1. Ba₂NiGe₂ (space group Cmmm, #65), (130) slab, treated as non-magnetic: DFT (r2SCAN) work function 2.17 eV
2. TiP2 (space group Pnma), (210) surface: DFT (r2SCAN) work function 4.45 eV
3. TiNiZn2 (space group Fm-3m), (110) surface, no spin: DFT (r2SCAN) work function 4.48 eV
4. NaFePt₂ (space group Pnma, #62), (010) slab: DFT (r2SCAN) work function 3.60 eV
5. Sc₂TaC₂ (space group P3̄m1, #164), (0001) slab: DFT (r2SCAN) work function 4.35 eV
6. U₂Co₃Be (space group P6₃/mmc, #194), (101̄2) slab, treated as non-magnetic: DFT (PBEsol) work function 3.67 eV
7. Ba₃Ca₂Ge₃ (space group Cmcm, #63), (041) slab: DFT (r2SCAN) work function 2.40 eV
8. Zr2Sn (space group Pnma), (012) surface: DFT (r2SCAN) work function 3.93 eV
9. Fe5Al8 (space group I-43m), (110) surface: DFT (r2SCAN) work function 4.37 eV
10. Ag₄ScSn₃Te₈ (space group R3̄m, #166), (101̄7) slab: DFT (r2SCAN) work function 4.86 eV
11. Co5Ni2 (space group C2/m), (31-1) surface: DFT (r2SCAN) work function 5.00 eV
12. TiGe (space group Pnma, #62), (001) slab: DFT (r2SCAN) work function 4.12 eV
13. orthorhombic Cu2GeSe3 (space group Imm2), (010) surface: DFT (r2SCAN) work function 4.79 eV
14. Hf₁₀Ga₇ (space group P3̄1m, #162), (101̄1) slab: DFT (r2SCAN) work function 3.76 eV
15. Rb₃Sc₈S₁₂ (space group P3̄m1, #164), (0001) slab: r2SCAN+rVV10 work function 1.88 eV
16. Ta₄Ni₂₅ (space group I4̄3m, #217), (110) slab, treated as non-magnetic: RPBE work function 4.47 eV
17. PtTe (space group R3̄m, #166), (0001) slab: rev-vdW-DF2 work function 4.80 eV
18. HfTi2Si6 (space group Cmcm), (010) surface: DFT (r2SCAN) work function 4.19 eV
19. Nd₂Ge₂O₇ (space group Fd3̄m, #227), (411) slab: DFT (r2SCAN) work function 5.61 eV
20. Fe₃Ni (space group Cmmm, #65), (100) slab: DFT (r2SCAN) work function 4.13 eV
21. TaSi₄ (space group C222, #21), (001) slab: DFT (r2SCAN) work function 4.47 eV
22. Ni₂PtS (space group I4/mmm, #139), (001) slab: DFT (r2SCAN) work function 5.40 eV
23. Ti₂GaAl (space group P4/mmm, #123), (221) slab: DFT (r2SCAN) work function 4.03 eV
24. VIr₄Be₃ (space group Pmmn, #59), (010) slab: DFT (r2SCAN) work function 5.15 eV